Calculated properties

We ran DFT (PBE) on Cu2Au [P-3m1, #164] and found that its ΔHf is 0.04 eV atom⁻¹.

We ran DFT-LDA on PbCdSTe [R3m, #160] (remark: doubtful: it includes the strain energy of another functional's geometry) and found that its ΔHf is -0.41 eV atom⁻¹.

When MoHfSi [Pnma, #62] is calculated with TPSS (remark: doubtful: it includes the strain energy of another functional's geometry), the ΔHf is -0.74 eV atom⁻¹.

When BiSb3Se2Te4 [R3m] is calculated with MACE-MPA-0+D3(BJ) (machine-learned potential), the ΔHf is -0.22 eV atom⁻¹.

We ran SevenNet-0+D3(BJ) (machine-learned potential) on beta-quartz germanium dioxide [P6_222, #180] and found that its ΔHf is -1.62 eV atom⁻¹. When GeO2 (phase not stated) is measured, the formation enthalpy is -580 kJ/mol (298 K).

When WNbSe3Te [P3m1, #156] is calculated with DFT-LDA (remark: doubtful: it includes the strain energy of another functional's geometry), the ΔHf is -0.57 eV atom⁻¹.

We ran r2SCAN meta-GGA on ScYTa2O8 [C2] and found that its ΔHf is -3.49 eV atom⁻¹.

When CoAg [P-6m2, #187] is calculated with PW91 (remark: doubtful: it includes the strain energy of another functional's geometry), the ΔHf is 0.46 eV atom⁻¹.